DFT results

HSE06 gives ordered MgSn0.5Si0.5N2 [I-42m] a computed energy band gap of 2.69 eV.
LDA predicts that ScAlN2 [C2/m] (+2% uniaxial strain along [100]) has a computed energy band gap of 0.58 eV.
HISS predicts that Y4MoAl3 [I4/mmm] (on the lattice of Sc4MoAl3) has a computed energy band gap of 0.00 eV.
HSE06 gives CaGeN [P4/nmm] (+2% uniaxial strain along [001]) a computed energy band gap of 0.00 eV.
PBEsol predicts that Cs2SnHgI6 [R-3] has a computed energy band gap of 0.00 eV.
r2SCAN gives CdNbPd2 [P4/mmm] a computed energy band gap of 0.00 eV.
HISS gives TaRh2B4 [Immm] (uniaxially strained by +0.75% along [001]) a computed energy band gap of 0.00 eV.
GAM predicts that ZrTi2N3 [P-6m2] has a computed energy band gap of 0.00 eV.